{"formula": "tetragonal CsNa2BN2", "sg": "I4/mmm, tetragonal", "xc": "HSE06", "computed electronic band gap [eV]": 3.58}
{"formula": "monoclinic AgZnGaSe3", "sg": "Cm, monoclinic", "xc": "vdW-DF-cx", "computed electronic band gap [eV]": 0.00}
{"formula": "tetragonal CaAuCd3", "sg": "I4mm, tetragonal", "xc": "PET-OMat-S (machine-learned potential)", "elastic stiffness constant C44 [GPa]": 18.98, "isotropic Poisson ratio (VRH)": 0.407}
{"formula": "In3Al2GaSb6", "sg": "P31m", "case": "+0.75% biaxial strain in the (0001) plane", "xc": "r²SCAN", "cell volume per atom [Å³ per atom]": 32.5}